Simulation summary

## rhombohedral Sn3S2SeTe3 in No. 146
optB86b-vdW results
calculated band gap: 0.00 eV

## ceria (CeO2), +1% isotropic strain within the (001) plane
r2SCAN results
calculated density: 7.020 g/cm^3
average nearest-neighbour interatomic distance: 2.365 Å
shortest bond length from O to its first coordination sphere: 2.365 Å
d_max from O to its first coordination shell: 2.365 Å
strain along the (001) plane normal: -0.570 %
measured: unstrained CeO2 (Fm-3m): density = 7.3 g/cm³ (given as specific gravity)

## rhombohedral Sr-Cu-Zn compound SrCu2Zn in No. 166
SevenNet-l3i5 (machine-learned potential) results
remark: without LO-TO splitting
ω_max(Γ): 201 1/cm

## hexagonal BaHOI in No. 186
r2SCAN results
calculated lowest direct bandgap: 4.437 eV